First-principles data

formula	symmetry	case	functional	calculated band gap Eg [eV]
Pb₂CdS₂Se	P3m1	-	DFT-HSE06	1.18
K5CuO4	C2/m	-	GW (G0W0@HSE06)	2.76
RhCuAl6	Cmmm	-	TASK	0.00
AlBN₂	R3m	at a pressure of 3 GPa	M06-SX	4.48